With DFT-PBEsol, we obtain for the Co2Fe5NiPt2 (110) surface (#99) (thickness t = 5.7 Å) (remark: doubtful) a D(E) averaged from about 0.2 eV below to about 0.2 eV above EF of 0.862 states/eV per atom and a spin polarization near EF of -57.10 %.